1. CoNiRu (space group Imm2), (010) surface, 5.3 Å film: PBEsol surface energy 3.21 J/m2
2. MoWS2Te2 (space group P3m1, trigonal), V_Mo^0, 24-atom cell, μi = μi(pure element): SevenNet-l3i5 (machine-learned potential) (remark: doubtful: it includes the strain energy of another functional's geometry) formation energy 2.58 eV